Calculated properties

amorphous InGaZnO₄ cooled from the melt at 3 K/ps, Ga atom (bonded to 4 O at 1.77 to 1.94 Å), defect-free, quenched sample 7; LAK on r²SCAN geometries (remark: such values missed their lab check; a learned potential made the glass); quadrupole coupling C_Q of ⁷¹Ga: 27.1 MHz